formula & symmetry & system & observed & method & remark & result \\
\hline
Ca7AgW8O32 & #81 & element: O & - & r2SCAN+U+rVV10 & - & E_f(V_O) at the surface 2.73 eV \\
CoZr2N2Se2 & #166 & - & - & r²SCAN & - & computed band gap 0.53 eV \\
MgRu3Os3Al2Si7 & #2 & - & - & r2SCAN+rVV10 & - & bulk modulus B 208 GPa \\
Ca2MnZr3O9 & #147 & - & - & HSE06 & - & computed band gap 4.90 eV \\
LuO(OH) & #38 & - & - & r²SCAN & - & formation energy -2.67 eV per atom \\
Ba4CaHg2Si2 & #140 & - & - & r2SCAN+rVV10 & - & formation energy -0.45 eV per atom \\
Ni2FeTe4 & C2/m & - & - & r²SCAN & the magnetic order is undecided & total magnetic moment per atom 0.25 μ_B/atom \\
Fe4GeAs & #189 & - & - & r²SCAN & - & modulus of rigidity (G) 30 GPa; Young's modulus E 80 GPa \\
Gd7Rh17 & #215 & - & - & r²SCAN & - & calculated density 11.30 g/cm³; decomposition energy (negative if stable) 20 meV/atom; energy of cohesion 5.66 eV per atom; density of states at the Fermi level 0.67 per eV per atom \\
Th3TiN4 & #47 & - & - & r²SCAN & - & bulk modulus B 191 GPa \\
Na22Ge4S9 & #1 & - & - & r²SCAN & - & calculated density 2.03 g/cm³; decomposition energy (negative if stable) 75 meV/atom; energy of cohesion 2.84 eV per atom \\
LuY4Co4Al3 & Cmcm & - & - & r²SCAN & - & calculated density 5.92 g/cm³; decomposition energy (negative if stable) 37 meV/atom; energy of cohesion 4.50 eV per atom; density of states at the Fermi level 0.62 per eV per atom \\
AgZn2ScO4 & #164 & - & - & HSE06 & - & mean atomic volume 12.9 A^3/atom \\
Sc3O & #164 & - & - & a learned potential, at 300 K with vibrations, on a structure that the potential relaxed and DFT didn't & - & finite-temperature volume V at 300 K (MLIP, vibrations included) 18.92 A^3/atom \\
Li2Ni3FeSc2O8 & #5 & - & - & r2SCAN+U & - & modulus of rigidity (G) 104 GPa; Young's modulus E 259 GPa \\
TaMo2Sb & #129 & - & - & r²SCAN & - & calculated density 10.70 g/cm³; decomposition energy (negative if stable) 144 meV/atom; energy of cohesion 5.41 eV per atom; density of states at the Fermi level 0.64 per eV per atom \\
YPt2 & Fd-3m & - & - & PBEsol & - & modulus of rigidity (G) 87 GPa; Young's modulus E 226 GPa \\
SrCu9Al4 & I4/mcm & (213) surface & - & r²SCAN & - & surface formation energy 1.54 J m⁻² \\
HgBe7Te8 & P-42m & interstitial H & - & the study of a defect (r2SCAN, against HSE06's band edges) & - & defect formation energy at mid-gap under the most favorable growth conditions 1.73 eV \\
WNiPt & #15 & - & - & the RPA on formation and cohesion (on r2SCAN's orbitals) & - & RPA energy of formation ΔEf -0.17 eV per atom; atomisation energy per atom within the random phase approximation (RPA) 6.26 eV per atom \\
SrPd3S4 & Pm-3n & - & - & r²SCAN & - & formation energy -0.92 eV per atom \\
Rb2NpO4 & #139 & - & - & r²SCAN & - & mean atomic volume 18.6 A^3/atom \\
Li3AlO3 & #20 & - & - & r²SCAN & - & mean atomic volume 9.1 A^3/atom \\
CsCdAs & #129 & - & - & r2SCAN+rVV10 & - & bulk modulus B 26 GPa \\
HgO & #152 & - & density 11.14 g/cm³ (trigonal); HgO (montroydite, Pnma): band gap 1.9 eV & HSE06 & - & computed smallest direct band-gap energy Eg,dir 3.14 eV; computed SOC-corrected band gap 3.02 eV; calculated density 9.91 g/cm³; decomposition energy (negative if stable) -276 meV/atom \\
NiW4S8 & #186 & - & - & r²SCAN & - & modulus of rigidity (G) 56 GPa; Young's modulus E 139 GPa \\
Tl4Ru4O13 & R-3m & neutral O vacancy & - & r²SCAN & - & net magnetic moment of the vacancy supercell relative to the pristine supercell 2.28 Bohr magnetons \\
CuMn14Se14At & #82 & - & - & r²SCAN & - & bulk modulus B 51 GPa \\
ScBe2 & #227 & - & - & r²SCAN & - & calculated density 2.71 g/cm³; decomposition energy (negative if stable) 67 meV/atom; energy of cohesion 3.97 eV per atom; density of states at the Fermi level 0.39 per eV per atom \\
NaPd3AsP5 & P21/c & - & - & PBEsol & - & mean atomic volume 17.1 A^3/atom \\
Cu2SiSe3(201) surface & #9 & - & - & r²SCAN & perhaps lowered by a distortion & surface formation energy 0.36 J m⁻² \\
Mg2Si & Fm-3m & - & band gap 0.77 eV (antifluorite, 0 K, indirect) & HSE06 & - & computed band gap 0.56 eV \\